Simulation summary

At the PBEsol ΔSCF on r²SCAN+rVV10 geometries level, a surface Zr atom (bonded to 6 O, and to S of the adsorbate; 1.6 Å below the adsorbate-free surface's top heavy atom) beside intact adsorbed EtSH on hydroxylated monoclinic ZrO2(-111), with 4.5 bridging OH per nm² (coverage 0.75 per nm²) (remark: its lab check passed, but had no case like this; its calibration, in a metal, may not carry over; at best metastable, as a reacted form is lower; less sure for a transition metal in a compound) shows a Zr 3d5/2 core ionization energy (relative to the vacuum level of the surface with no adsorbate, calibrated using one experimental peak) of 185.54 eV.